gamma-lithium thiophosphate | r²SCAN | electron density-of-states effective mass 2.2 m_0 | effective conduction band density of states (300 K) 8.4e+19 cm^-3 | ΔE to next CB 0.03 eV | hole effective mass 1.8 m_0 | DOS effective mass m*_DOS (holes) 1.8 m_0 | VB effective density of states at room temperature 6e+19 cm^-3